Simulation summary

Q: What does RPBE//r2SCAN+rVV10 give for the reaction PhNMe2 → C8H10N* + H* (by C-H scission; PhNMe2 = N,N-dimethylaniline) on clean Ru(0001) (A = 1.01 nm² per cell) (remark: not checked against measurements)?
A: The reaction energy (from the separated reactants to the adsorbed products) is -0.56 eV.

Task: estimate the rev-vdW-DF2//r2SCAN+rVV10 result for the reaction Mo(NtBu)2(NMe2)2 → Mo(NtBu)2(NMe2)* + NMe2* (Mo(NtBu)2(NMe2)2 = bis(tert-butylimido)bis(dimethylamido)molybdenum) at a full inhibitor layer of acetylacetone (enol) (bound by Hacac → C5H7O2* + ½ H2; 3.3 per nm²), less one molecule per cell, on clean Mo(110) (A = 1.54 nm² per cell) (remark: not checked against measurements; a product has no bond to the surface, and might desorb).
Answer: reaction energy (from the separated reactants to the adsorbed products) -0.22 eV